Simulation summary

According to PBE, a sheet of ZrPbPBr has a density of states within about 0.2 eV of the Fermi level of 0.388 states/eV per atom.

According to PBEsol, YSc2AlN4 (C2) (+1.5% biaxial strain in the (100) plane, other dimensions held) has a mean distance to the nearest neighbour of 2.172 Å, a shortest distance from Sc to its first shell of neighbours of 2.151 Å and a longest distance from Sc to its first shell of neighbours of 2.356 Å.

At the PBEsol+SOC level, CsCl-type RhMg (Pm-3m) (remark: doubtful) shows a density of states within about 0.2 eV of the Fermi level of 0.715 states/eV per atom.

According to LDA, GaAlSb2 (R3m) (-0.75% uniaxial strain along [0001]) (remark: without LO-TO splitting) has a highest zone-center phonon of 328 cm-1.

At the PBE level, AuCdSn₂ (P-6m2, #187) shows a volume of 25.8 Å³/atom.

At the revTPSS level, Co₂Pd₂Ni (R3m, #160) shows a density of states within about 0.2 eV of the Fermi level of 1.109 states/eV per atom, a spin polarisation near the Fermi level of -61.78 % and a largest spin moment on one atom of 1.814 μB.

At the PBE0 level, InScN2 (P3m1) (P3m1 order with 50% unlike pairs) shows a computed band gap of 3.32 eV.

According to PBE, CoMn (R-3m) (remark: doubtful) has a density of states within about 0.2 eV of the Fermi level of 1.603 states/eV per atom, a spin polarisation near the Fermi level of -5.00 % and a largest spin moment on one atom of 0.299 μB.

According to r2SCAN, NbWO₄ (Pmn2₁, #31) has a volume of 11.4 Å³/atom.

According to r2SCAN, a nanosheet of W₂MoS₃Se₃ (uniaxially strained in-plane by +1.2%, normal to a shortest lattice vector) has a lattice constant a of 3.244 Å, a lattice constant b of 17.07 Å, a mean distance to the nearest neighbour of 2.449 Å, a height between the outermost atoms of 3.389 Å, a shortest distance from Se to its first shell of neighbours of 2.528 Å and a longest distance from Se to its first shell of neighbours of 2.557 Å.

At the r2SCAN level, CdZnSe2 (P-4m2) shows a bulk modulus of 58 GPa.

At the MS2 level, NbMoRu2 (P4/mmm) (-0.75% biaxial strain in the (100) plane) shows a density of states within about 0.2 eV of the Fermi level of 1.073 states/eV per atom, an energy relative to the unstrained cell of 2.926 meV/atom and a mean in-plane stress, positive in tension of -3.817 GPa.

According to PBE, Li₂SnWSe₆ (R3, #146) (lattice parameters set to Li₂SnWS₆ values) has a density of states within about 0.2 eV of the Fermi level of 0.284 states/eV per atom.

According to PBE, Mg₂CuO₃ (Immm, #71) ([010] axis strained uniaxially by -1.6%) has a volume of 9.6 Å³/atom.

According to RPBE, a sheet of Hf3Zr2S10 (+1.5% uniaxial strain along a shortest lattice vector) (remark: doubtful) has an electron effective mass of 0.56 m_e.

According to GW (G0W0@PBE), Zn₃SeTe₂ (P3m1, #156) has a computed smallest direct gap of 1.046 eV.